Boltzmann equation in PET-MAD, on a structure that the potential relaxed and DFT didn't run on K₂BaMgI₆ (No. 36), temperature: 300 finished: mean width of the phonons, as a share of their frequency, at 300 K by the Boltzmann equation in a learned potential = 6.14 %
Boltzmann equation in PET-MAD, on a structure that the potential relaxed and DFT didn't run on Cs2AuBi (Cmcm), temperature: 300 finished: mean width of the phonons, as a share of their frequency, at 300 K by the Boltzmann equation in a learned potential = 5.94 %
Boltzmann equation in PET-MAD, on a structure that the potential relaxed and DFT didn't run on Cs4Na2Ti2O7 (P21/c), temperature: 300 finished: mean width of the phonons, as a share of their frequency, at 300 K by the Boltzmann equation in a learned potential = 8.25 %
Boltzmann equation in PET-OMat, on a structure that the potential relaxed and DFT didn't run on La₂Cu₂O₅ (No. 84), temperature: 300 finished: mean width of the phonons, as a share of their frequency, at 300 K by the Boltzmann equation in a learned potential = 2.41 %, share of the lattice thermal conductivity that is tunnelling between modes at 300 K by the Boltzmann equation in a learned potential = 9.80 %, share of the heat-carrying phonons' scattering that is by four-phonon collisions at 300 K by the Boltzmann equation in a learned potential = 5.4 %, free path beyond which half of the heat is carried at 300 K by the Boltzmann equation in a learned potential = 29.7 nm
Boltzmann equation in PET-MAD, on a structure that the potential relaxed and DFT didn't run on Cs₃NaSrW₃O₁₂ (No. 206), temperature: 300 finished: mean width of the phonons, as a share of their frequency, at 300 K by the Boltzmann equation in a learned potential = 11.80 %
Boltzmann equation in PET-OMat, on a structure that the potential relaxed and DFT didn't run on CsNiO₂ (No. 20), temperature: 300 finished: mean width of the phonons, as a share of their frequency, at 300 K by the Boltzmann equation in a learned potential = 10.91 %
Boltzmann equation in PET-OMat, on a structure that the potential relaxed and DFT didn't run on Ni2SiO4 (Fd-3m), temperature: 300 finished: mean width of the phonons, as a share of their frequency, at 300 K by the Boltzmann equation in a learned potential = 1.08 %, share of the lattice thermal conductivity that is tunnelling between modes at 300 K by the Boltzmann equation in a learned potential = 1.90 %, share of the heat-carrying phonons' scattering that is by four-phonon collisions at 300 K by the Boltzmann equation in a learned potential = 3.2 %, free path beyond which half of the heat is carried at 300 K by the Boltzmann equation in a learned potential = 92.2 nm
Boltzmann equation in PET-MAD, on a structure that the potential relaxed and DFT didn't run on potassium vanadium trioxide (No. 57), temperature: 300 finished: mean width of the phonons, as a share of their frequency, at 300 K by the Boltzmann equation in a learned potential = 8.66 %
Boltzmann equation in PET-OMat, on a structure that the potential relaxed and DFT didn't run on Mg₄VO₅ (No. 166), temperature: 300 finished: mean width of the phonons, as a share of their frequency, at 300 K by the Boltzmann equation in a learned potential = 0.96 %, share of the lattice thermal conductivity that is tunnelling between modes at 300 K by the Boltzmann equation in a learned potential = 3.38 %, share of the heat-carrying phonons' scattering that is by four-phonon collisions at 300 K by the Boltzmann equation in a learned potential = 11.6 %, free path beyond which half of the heat is carried at 300 K by the Boltzmann equation in a learned potential = 15.8 nm
Boltzmann equation in PET-MAD, on a structure that the potential relaxed and DFT didn't run on TiSnO₃ (No. 99), temperature: 300 finished: mean width of the phonons, as a share of their frequency, at 300 K by the Boltzmann equation in a learned potential = 10.30 %
Boltzmann equation in PET-MAD, on a structure that the potential relaxed and DFT didn't run on AgZnAuSiTe₄ (No. 82), temperature: 300 finished: mean width of the phonons, as a share of their frequency, at 300 K by the Boltzmann equation in a learned potential = 12.65 %
Boltzmann equation in PET-OMat, on a structure that the potential relaxed and DFT didn't run on NaMoO₂ (No. 194), temperature: 300 finished: mean width of the phonons, as a share of their frequency, at 300 K by the Boltzmann equation in a learned potential = 1.52 %, share of the lattice thermal conductivity that is tunnelling between modes at 300 K by the Boltzmann equation in a learned potential = 2.74 %, share of the heat-carrying phonons' scattering that is by four-phonon collisions at 300 K by the Boltzmann equation in a learned potential = 11.8 %, free path beyond which half of the heat is carried at 300 K by the Boltzmann equation in a learned potential = 19.9 nm
Boltzmann equation in PET-MAD, on a structure that the potential relaxed and DFT didn't run on K₂CuInP₂ (No. 72), temperature: 300 finished: mean width of the phonons, as a share of their frequency, at 300 K by the Boltzmann equation in a learned potential = 16.81 %
Boltzmann equation in PET-OMat, on a structure that the potential relaxed and DFT didn't run on MgNiO₂ (No. 123), temperature: 300 finished: mean width of the phonons, as a share of their frequency, at 300 K by the Boltzmann equation in a learned potential = 1.70 %, share of the lattice thermal conductivity that is tunnelling between modes at 300 K by the Boltzmann equation in a learned potential = 0.97 %, share of the heat-carrying phonons' scattering that is by four-phonon collisions at 300 K by the Boltzmann equation in a learned potential = 7.7 %, free path beyond which half of the heat is carried at 300 K by the Boltzmann equation in a learned potential = 222.9 nm
Boltzmann equation in PET-OMat, on a structure that the potential relaxed and DFT didn't run on Mg₈Ni₃Mn₂O₁₃ (No. 2), temperature: 300 finished: mean width of the phonons, as a share of their frequency, at 300 K by the Boltzmann equation in a learned potential = 1.40 %, share of the heat-carrying phonons' scattering that is by four-phonon collisions at 300 K by the Boltzmann equation in a learned potential = 4.0 %, free path beyond which half of the heat is carried at 300 K by the Boltzmann equation in a learned potential = 50.2 nm
Boltzmann equation in PET-OMat, on a structure that the potential relaxed and DFT didn't run on CsCoMn₂O₆ (No. 162), temperature: 300 finished: mean width of the phonons, as a share of their frequency, at 300 K by the Boltzmann equation in a learned potential = 0.99 %, share of the lattice thermal conductivity that is tunnelling between modes at 300 K by the Boltzmann equation in a learned potential = 1.41 %, share of the heat-carrying phonons' scattering that is by four-phonon collisions at 300 K by the Boltzmann equation in a learned potential = 5.0 %, free path beyond which half of the heat is carried at 300 K by the Boltzmann equation in a learned potential = 40.2 nm
Boltzmann equation in PET-MAD, on a structure that the potential relaxed and DFT didn't run on strontium dibromide (No. 85), temperature: 300 finished: mean width of the phonons, as a share of their frequency, at 300 K by the Boltzmann equation in a learned potential = 8.80 %
Boltzmann equation in PET-MAD, on a structure that the potential relaxed and DFT didn't run on Cd₂SbI (No. 122), temperature: 300 finished: mean width of the phonons, as a share of their frequency, at 300 K by the Boltzmann equation in a learned potential = 13.06 %
Boltzmann equation in PET-MAD, on a structure that the potential relaxed and DFT didn't run on Rb₃CuGeS₄ (No. 19), temperature: 300 finished: mean width of the phonons, as a share of their frequency, at 300 K by the Boltzmann equation in a learned potential = 11.55 %
Boltzmann equation in PET-MAD, on a structure that the potential relaxed and DFT didn't run on TlCuO (No. 119), temperature: 300 finished: mean width of the phonons, as a share of their frequency, at 300 K by the Boltzmann equation in a learned potential = 9.33 %
Boltzmann equation in PET-MAD, on a structure that the potential relaxed and DFT didn't run on Zn₁₃Sb₈As₂ (No. 5), temperature: 300 finished: mean width of the phonons, as a share of their frequency, at 300 K by the Boltzmann equation in a learned potential = 10.90 %
Boltzmann equation in PET-MAD, on a structure that the potential relaxed and DFT didn't run on MoGeAs (No. 12), temperature: 300 finished: mean width of the phonons, as a share of their frequency, at 300 K by the Boltzmann equation in a learned potential = 0.63 %, share of the lattice thermal conductivity that is tunnelling between modes at 300 K by the Boltzmann equation in a learned potential = 0.96 %, share of the heat-carrying phonons' scattering that is by four-phonon collisions at 300 K by the Boltzmann equation in a learned potential = 5.1 %, free path beyond which half of the heat is carried at 300 K by the Boltzmann equation in a learned potential = 44.4 nm
Boltzmann equation in PET-MAD, on a structure that the potential relaxed and DFT didn't run on Cs₃CuSiSe₄ (No. 8), temperature: 300 finished: mean width of the phonons, as a share of their frequency, at 300 K by the Boltzmann equation in a learned potential = 8.59 %
Boltzmann equation in PET-MAD, on a structure that the potential relaxed and DFT didn't run on Tl₂MgSiTe₄ (No. 15), temperature: 300 finished: mean width of the phonons, as a share of their frequency, at 300 K by the Boltzmann equation in a learned potential = 13.54 %
Boltzmann equation in PET-MAD, on a structure that the potential relaxed and DFT didn't run on dicesium chromate (No. 62), temperature: 300 finished: mean width of the phonons, as a share of their frequency, at 300 K by the Boltzmann equation in a learned potential = 13.10 %
Boltzmann equation in PET-OMat, on a structure that the potential relaxed and DFT didn't run on CuPdO₂ (No. 98), temperature: 300 finished: mean width of the phonons, as a share of their frequency, at 300 K by the Boltzmann equation in a learned potential = 0.91 %, share of the lattice thermal conductivity that is tunnelling between modes at 300 K by the Boltzmann equation in a learned potential = 1.02 %, share of the heat-carrying phonons' scattering that is by four-phonon collisions at 300 K by the Boltzmann equation in a learned potential = 11.1 %, free path beyond which half of the heat is carried at 300 K by the Boltzmann equation in a learned potential = 105.3 nm
Boltzmann equation in PET-MAD, on a structure that the potential relaxed and DFT didn't run on CuZnO₂ (No. 122), temperature: 300 finished: mean width of the phonons, as a share of their frequency, at 300 K by the Boltzmann equation in a learned potential = 11.59 %
Boltzmann equation in PET-MAD, on a structure that the potential relaxed and DFT didn't run on Tl₂AgVO₄ (No. 15), temperature: 300 finished: mean width of the phonons, as a share of their frequency, at 300 K by the Boltzmann equation in a learned potential = 11.15 %
Boltzmann equation in PET-MAD, on a structure that the potential relaxed and DFT didn't run on calcium metavanadate (No. 149), temperature: 300 finished: mean width of the phonons, as a share of their frequency, at 300 K by the Boltzmann equation in a learned potential = 17.01 %
Boltzmann equation in PET-MAD, on a structure that the potential relaxed and DFT didn't run on Rb₂CuVO₄ (No. 12), temperature: 300 finished: mean width of the phonons, as a share of their frequency, at 300 K by the Boltzmann equation in a learned potential = 18.90 %
Boltzmann equation in PET-OMat, on a structure that the potential relaxed and DFT didn't run on VF2 (Pnma), temperature: 300 finished: mean width of the phonons, as a share of their frequency, at 300 K by the Boltzmann equation in a learned potential = 1.10 %, share of the lattice thermal conductivity that is tunnelling between modes at 300 K by the Boltzmann equation in a learned potential = 2.00 %, share of the heat-carrying phonons' scattering that is by four-phonon collisions at 300 K by the Boltzmann equation in a learned potential = 11.0 %, free path beyond which half of the heat is carried at 300 K by the Boltzmann equation in a learned potential = 30.3 nm
Boltzmann equation in PET-MAD, on a structure that the potential relaxed and DFT didn't run on CsSrBiO₃ (No. 198), temperature: 300 finished: mean width of the phonons, as a share of their frequency, at 300 K by the Boltzmann equation in a learned potential = 10.13 %